{"formula": "Cu2Au", "sg": "Cmcm", "xc": "DFT-r2SCAN", "shear modulus [GPa]": 41.0, "Young's modulus [GPa]": 113, "Poisson ratio": 0.38, "density [g/cm³]": 13.2, "hydrostatic bulk modulus [GPa]": 159, "universal anisotropy index": 1.4}